First-principles data

According to r²SCAN+SOC, ZnFe$_{5}$Nb$_{4}$ [P4/mmm] has a magnetocrystalline anisotropy constant of 0.19 MJ/m³ and a MAE of 0.033 meV per magnetic atom.
At the r²SCAN+SOC level, Hf2Mn5B4 [Fmmm] shows a magnetocrystalline anisotropy constant of 0.35 MJ/m³ and a MAE of 0.068 meV per magnetic atom.
According to r²SCAN+SOC, Y2Fe7 [R-3m] has a magnetocrystalline anisotropy constant of -0.53 MJ/m³ and a MAE of -0.066 meV per magnetic atom.
According to r²SCAN+SOC, GaRuCr [I4mm] has a magnetocrystalline anisotropy constant of 0.55 MJ/m³ and a MAE of 0.14 meV per magnetic atom.
At the r²SCAN+SOC level, Mn$_{4}$NbHf [F$\bar{4}$3m] shows a magnetocrystalline anisotropy constant of 1.13 MJ/m³ and a MAE of 0.16 meV per magnetic atom.
According to r²SCAN+SOC, FeZr$_{2}$Mg [P4/mmm] has a magnetocrystalline anisotropy constant of 0.13 MJ/m³ and a MAE of 0.062 meV per magnetic atom.
At the r²SCAN+SOC level, Pt$_{2}$Rh$_{3}$Co$_{2}$ [Cmmm] shows a magnetocrystalline anisotropy constant of 0.17 MJ/m³ and a MAE of 0.051 meV per magnetic atom.
According to r²SCAN+SOC, RhFeCaAs$_{2}$ [I$\bar{4}$m2] has a magnetocrystalline anisotropy constant of 0.31 MJ/m³ and a MAE of 0.18 meV per magnetic atom.
At the r²SCAN+SOC level, CoYSi [Pnma] shows a magnetocrystalline anisotropy constant of 0.22 MJ/m³ and a MAE of 0.069 meV per magnetic atom.
At the r²SCAN+SOC level, GdLi$_{3}$As$_{2}$ [P$\bar{3}$m1] shows a magnetocrystalline anisotropy constant of -0.56 MJ/m³ and a MAE of -0.37 meV per magnetic atom.
At the r²SCAN+SOC level, Fe$_{3}$Si [P6$_{3}$/mmc] shows a magnetocrystalline anisotropy constant of -1.21 MJ/m³ and a MAE of -0.12 meV per magnetic atom. When Fe3Si (D0_3 (AlFe3 type), Fm-3m) is measured, the magnetic anisotropy constant is 0.0108 MJ/m³ (0 K).
At the r²SCAN+SOC level, MnLiK$_{2}$H$_{6}$ [P$\bar{3}$m1] shows a magnetocrystalline anisotropy constant of -0.40 MJ/m³ and a MAE of -0.33 meV per magnetic atom.
According to r²SCAN+SOC, Mn$_{4}$BiSe$_{8}$ [R$\bar{3}$m] has a magnetocrystalline anisotropy constant of -0.38 MJ/m³ and a MAE of -0.19 meV per magnetic atom.
At the r²SCAN+SOC level, InPd$_{4}$Mn [C2/m] shows a magnetocrystalline anisotropy constant of 0.025 MJ/m³ and a MAE of 0.015 meV per magnetic atom.
At the r²SCAN+SOC level, VAl$_{4}$O$_{7}$ [Cmcm] shows a magnetocrystalline anisotropy constant of 0.0053 MJ/m³ and a MAE of 0.0046 meV per magnetic atom.
According to r²SCAN+SOC, Rb2MnBrCl5 [I4mm] has a magnetocrystalline anisotropy constant of -0.066 MJ/m³ and a MAE of -0.099 meV per magnetic atom.